Calculated properties

With r2SCAN+rVV10, we obtain for BBrSe in P21/c a density of 3.73 g/cm³, an energy above competing phases of 54 meV/atom and a cohesive energy of 3.80 eV/atom.
With r2SCAN+rVV10, we obtain for AsSr in P63/mmc a density of 4.42 g/cm³, an energy above competing phases of 18 meV/atom and a cohesive energy of 3.78 eV/atom.
Calculations on KAsH2 in P21 with r2SCAN+rVV10 yield a density of 2.36 g/cm³, an energy above competing phases of -1 meV/atom and a cohesive energy of 2.46 eV/atom.
Calculations on RbK3S6 in Cm with r2SCAN+rVV10 yield a density of 2.43 g/cm³, an energy above competing phases of -2 meV/atom and a cohesive energy of 3.18 eV/atom.